Formula; Symmetry; Method; Heat of formation [eV atom⁻¹]
MgNaPS4; I-4; HSEsol; -0.91